Simulation summary

## alpha-quartz silica, F–F defect pair (F<sub>O</sub>–F<sub>O</sub>), charge +1, spin 1/2, about C1 symmetry, nucleus: O with 2 Si at 1.59 to 1.63 Å, 1.59 Å from the atom with the most spin, the higher in isotropic coupling's size of 2 such
DD-PBE0 on HSE06 geometries results
remark: this charge is never the stable one
isotropic ¹⁷O hyperfine coupling a: -51.4 MHz
axial ¹⁷O hyperfine coupling b (A∥ = a + 2b): -13.7 MHz
quadrupole coupling eQVzz/h of ¹⁷O: -5.10 MHz
net spin on the atom (in its Voronoi cell): 0.081 electrons